At the r2SCAN+rVV10 level, the reaction Ru(tmm)(CO)3 → C7H5O3Ru* + H* (by C-H scission; Ru(tmm)(CO)3 = tricarbonyl(trimethylenemethane)ruthenium) at a full inhibitor layer of diethyl disulfide (bound by Et2S2 → 2 C2H5S*; 2.5 per nm²) on bare Ru(0001) (1.57 nm² cell) (remark: an unconfirmed saddle; the inhibitors move aside, over an unknown barrier) shows a reacting C-H distance at the transition state of 1.63 Å, a reacting H-Ru distance at the transition state of 1.65 Å and a reacting C-Ru distance at the transition state of 2.07 Å.

At the r2SCAN+rVV10 level, the reaction HfCp(OMe)3 → C8H13HfO3* + H* (by C-H scission; HfCp(OMe)3 = (cyclopentadienyl)trimethoxohafnium) at a full inhibitor layer of aniline (bound by aniline → C6H6N* + ½ H2; 2.7 per nm²) on clean W(110) (1.48 nm² cell) shows a reacting C-H distance at the transition state of 1.39 Å, a reacting H-W distance at the transition state of 2.06 Å and a reacting C-W distance at the transition state of 2.61 Å.